{"formula": "α-cristobalite SiO2(101) slab with 4.9 single Si–OH groups per square nanometer of surface", "case": "reaction O-Ta(NtBu)(NMe2)2* + H2O → O-Ta(NtBu)(NMe2)(OH)* + HNMe2 (co-reactant's ligand exchange; following O-H* + Ta(NtBu)(NMe2)3 → O-Ta(NtBu)(NMe2)2* + HNMe2; the grafted Ta is bonded to one O of the surface), A_cell = 1.63 nm²", "xc": "HSE06-D3(BJ)//r2SCAN+rVV10", "calculated gap between the highest occupied and lowest unoccupied levels of the unreacted thin slab (surface states included) [eV]": 5.11, "E_HOMO (slab, vs. vacuum, before reaction) [eV]": -5.97, "pre-reaction slab LUMO (vs. vacuum) [eV]": -0.86, "calculated E_gap (thin slab, incl. surface states, after reaction, any gas product removed) [eV]": 5.31, "ε_HOMO of the product slab relative to the vacuum level after removal of any volatile product [eV]": -6.37, "lowest unoccupied energy level of the product slab with respect to vacuum, without any gaseous by-product [eV]": -1.05}
{"formula": "reaction Co(iPr-dad)2* → Co(iPr-dad)* + iPr-dad* on Si-terminated CoSi2(111) precovered with 16.1 Si per nm²", "case": "1.49 nm² cell, iPr-dad: 1,4-diisopropyl-1,4-diazabutadiene", "xc": "RPBE//rev-vdW-DF2", "remark": "the surface itself rearranges; only an estimate, as no saddle converged; it binds differently on the clean surface", "change in transition-state energy from the clean surface, with both energies relative to the gas [eV]": 1.48}